Simulation summary

1. YPd6Ga (P4/mmm): HSE12s mean density of states in a window of roughly ±0.2 eV centred on E_F 0.385 states/eV per atom
2. Pd2Cu (P63/mmc): PBEsol mean density of states in a window of roughly ±0.2 eV centred on E_F 1.068 states/eV per atom, direction-averaged Drude plasma frequency 6.444 eV, ab-plane unscreened plasma frequency 6.928 eV, Drude plasma energy ħω_p along the c axis 5.348 eV, direction-averaged resistivity scaling figure of merit (ρ_0λ) 6.142 10⁻¹⁶ Ω m², basal-plane resistivity scaling figure of merit (ρ_0λ) 5.341 10⁻¹⁶ Ω m²
3. HfNb3CN2 (Imm2): AM05 mean density of states in a window of roughly ±0.2 eV centred on E_F 0.449 states/eV per atom
4. HgP2 (P63/mmc), 2 GPa: HSE06+D3(BJ) mean density of states in a window of roughly ±0.2 eV centred on E_F 0.041 states/eV per atom
5. ZnAu2Al (P4/mmm), in the MgAu2Al lattice: SCAN+rVV10 mean density of states in a window of roughly ±0.2 eV centred on E_F 0.239 states/eV per atom, average electron speed at the Fermi level 12.95 10⁵ m/s
6. Sr2PdCuP2 (P-6m2): r²SCAN mean density of states in a window of roughly ±0.2 eV centred on E_F 0.195 states/eV per atom
7. LaNi2Mg (R-3m), on the lattice of LaNi2In: PBEsol mean density of states in a window of roughly ±0.2 eV centred on E_F 0.647 states/eV per atom, average electron speed at the Fermi level 3.435 10⁵ m/s, direction-averaged Drude plasma frequency 3.840 eV, ab-plane unscreened plasma frequency 4.276 eV, direction-averaged resistivity scaling figure of merit (ρ_0λ) 14.46 10⁻¹⁶ Ω m², basal-plane resistivity scaling figure of merit (ρ_0λ) 12.13 10⁻¹⁶ Ω m²
8. NbZr3Ga2 (Fmm2): PBEsol (remark: doubtful: the average over energy may be far from the value at the Fermi level itself, and can even change the other way) mean density of states in a window of roughly ±0.2 eV centred on E_F 0.745 states/eV per atom
9. TaWTi2C4 (P3m1): SOGGA mean density of states in a window of roughly ±0.2 eV centred on E_F 0.592 states/eV per atom
10. LaCoAl5 (P4/mmm), 4.5 GPa: M11-L mean density of states in a window of roughly ±0.2 eV centred on E_F 0.260 states/eV per atom
11. AgSn2 (Fm-3m), -0.8% biaxial strain in the (111) plane: r²SCAN (remark: doubtful) mean density of states in a window of roughly ±0.2 eV centred on E_F 0.485 states/eV per atom, average electron speed at the Fermi level 10.74 10⁵ m/s
12. HfAlC2 (P4/mmm), -2.4% uniaxial strain along [001]: MS0 mean density of states in a window of roughly ±0.2 eV centred on E_F 0.554 states/eV per atom, average electron speed at the Fermi level 4.756 10⁵ m/s, energy difference ΔE with respect to the unstrained lattice 5.695 meV atom⁻¹, applied uniaxial stress (σ > 0 for tension) -6.806 GPa
13. YZn2Al (R-3m), on the lattice of YPd2Al: optB88-vdW mean density of states in a window of roughly ±0.2 eV centred on E_F 0.404 states/eV per atom, average electron speed at the Fermi level 6.273 10⁵ m/s
14. Sr2RuAlO6 (Fm-3m), biaxially strained by +1.5% in the (001) plane, cell otherwise fixed: LDA (remark: not the ground state) mean density of states in a window of roughly ±0.2 eV centred on E_F 0.478 states/eV per atom, spin polarisation of the electronic states near the Fermi level -0.82 %, max. atomic spin moment m_s 1.149 μB
15. Sb3P (P-1): HSE06+D3(BJ) mean density of states in a window of roughly ±0.2 eV centred on E_F 0.059 states/eV per atom
16. GePbCSn (P-4m2): PBEsol mean density of states in a window of roughly ±0.2 eV centred on E_F 0.224 states/eV per atom, Hill shear modulus 23.44 GPa, VRH-averaged elastic modulus E 62.96 GPa, stiffness matrix element C11 93.15 GPa, stiffness matrix element C12 62.74 GPa, stiffness matrix element C13 53.99 GPa
17. Rh2PtNiAl4 (R-3m), +3% shear strain between [1-100] and [0001]: LDA mean density of states in a window of roughly ±0.2 eV centred on E_F 0.542 states/eV per atom
18. VCr2 (Fd-3m): r²SCAN mean density of states in a window of roughly ±0.2 eV centred on E_F 1.224 states/eV per atom
19. AuSn2 (Pnnm), under biaxial strain of +1.5% in the (010) plane: LDA (VWN) mean density of states in a window of roughly ±0.2 eV centred on E_F 0.448 states/eV per atom
20. Cu2GaAl2 (P-3m1): TM mean density of states in a window of roughly ±0.2 eV centred on E_F 0.286 states/eV per atom
21. Au2AgZn (P4/mmm), 3 GPa: r²SCAN+SOC mean density of states in a window of roughly ±0.2 eV centred on E_F 0.263 states/eV per atom, average electron speed at the Fermi level 10.52 10⁵ m/s
22. NbTiSb (P4/nmm): r²SCAN+D3(BJ)-ATM mean density of states in a window of roughly ±0.2 eV centred on E_F 0.717 states/eV per atom
23. LaNiBN (P4/nmm): r²SCAN+rVV10 mean density of states in a window of roughly ±0.2 eV centred on E_F 0.428 states/eV per atom
24. CaRu2SiGe (I4mm): HISS mean density of states in a window of roughly ±0.2 eV centred on E_F 0.161 states/eV per atom
25. Ti5Si (R32): PBEsol mean density of states in a window of roughly ±0.2 eV centred on E_F 0.934 states/eV per atom
26. Ti4Fe (I4/m): PBEsol mean density of states in a window of roughly ±0.2 eV centred on E_F 1.298 states/eV per atom
27. HfZrO (P3m1), shear strain of +1.2% between the [0001] and [1-100] directions: HSE06 mean density of states in a window of roughly ±0.2 eV centred on E_F 0.210 states/eV per atom, average electron speed at the Fermi level 7.172 10⁵ m/s
28. Nb2Cr3Mo (R-3m), under biaxial strain of +1% in the (0001) plane: LDA mean density of states in a window of roughly ±0.2 eV centred on E_F 1.276 states/eV per atom
29. NbPt2Al3 (P4/mmm): r²SCAN+SOC mean density of states in a window of roughly ±0.2 eV centred on E_F 0.410 states/eV per atom
30. BaAuZnIn (R3m): r²SCAN mean density of states in a window of roughly ±0.2 eV centred on E_F 0.742 states/eV per atom, average electron speed at the Fermi level 3.950 10⁵ m/s
31. δ′-dititanium nitride, under biaxial strain of +2% in the (001) plane: HSE06 mean density of states in a window of roughly ±0.2 eV centred on E_F 0.294 states/eV per atom, energy difference ΔE with respect to the unstrained lattice 14.93 meV atom⁻¹, direction-averaged in-plane stress σ_ip (positive for tension) 9.200 GPa
32. Ta2Ti2CN (P3m1): SOGGA mean density of states in a window of roughly ±0.2 eV centred on E_F 0.665 states/eV per atom